Crystal & Theory & Remark & Result \\
\hline
glassy Fe65B22P13 & r2SCAN meta-GGA & a learned potential made the glass & mass per unit volume 6.86 g/cm3 \\
Te73Ge18As9 glass & r2SCAN+rVV10 & a learned potential made the glass & density (d) 5.452 g/cm3; Young's modulus E 20.468 GPa; average CN 2.561; average bond distance 2.694 Å; E_form 0.077 eV atom⁻¹ \\
Ge39S38Sb23 glass & r2SCAN+rVV10 & a learned potential made the glass & density (d) 4.375 g/cm3; Young's modulus E 35.943 GPa; average CN 3.033; average bond distance 2.481 Å; E_form -0.075 eV atom⁻¹ \\
SnO2-WO3-In2O3 glass (molar ratio 79.8:13.8:6.4) & r2SCAN+rVV10 & a learned potential made the glass & density (d) 6.638 g/cm3; Young's modulus E 120.521 GPa; average coordination number of the cations 5.804; average bond distance 2.051 Å; E_form -1.818 eV atom⁻¹ \\
SiO2-ZnO-B2O3 glass (molar ratio 63.8:28.1:8.1) & r2SCAN+rVV10 & a learned potential made the glass & density (d) 2.791 g/cm3; Young's modulus E 62.894 GPa; average coordination number of the cations 3.922; average bond distance 1.699 Å; E_form -2.607 eV atom⁻¹ \\
amorphous Sn64Zn36 oxide & r2SCAN+rVV10 & a learned potential made the glass & mass per unit volume 6.34 g/cm3 \\
amorphous Ge39S61 & r2SCAN+rVV10 & a learned potential made the glass & density (d) 3.064 g/cm3; Young's modulus E 24.303 GPa; average CN 2.727; average bond distance 2.263 Å; E_form -0.251 eV atom⁻¹ \\
SiO2-B2O3-GeO2 glass (molar ratio 60.7:19:20.2) & r2SCAN+rVV10 & a learned potential made the glass & density (d) 2.359 g/cm3; Young's modulus E 41.890 GPa; average coordination number of the cations 3.679; average bond distance 1.578 Å; E_form -2.604 eV atom⁻¹ \\
GeO2-Nb2O5-Bi2O3 glass (molar ratio 85.7:10.3:4) & r2SCAN+rVV10 & a learned potential made the glass & density (d) 3.989 g/cm3; Young's modulus E 42.581 GPa; average coordination number of the cations 4.371; average bond distance 1.824 Å; E_form -1.918 eV atom⁻¹ \\
amorphous Ti45Nb40Sc10Zr5 oxide & r2SCAN+rVV10 & a learned potential made the glass & mass per unit volume 4.29 g/cm3 \\
Si0.87Al0.13O0.18N1.17 glass & r2SCAN+rVV10 & a learned potential made the glass & mass per unit volume 3.03 g/cm3 \\
amorphous Si29In20Te51 & r2SCAN+rVV10 & a learned potential made the glass & density (d) 4.866 g/cm3; Young's modulus E 26.183 GPa; average CN 2.940; average bond distance 2.650 Å; E_form -0.092 eV atom⁻¹ \\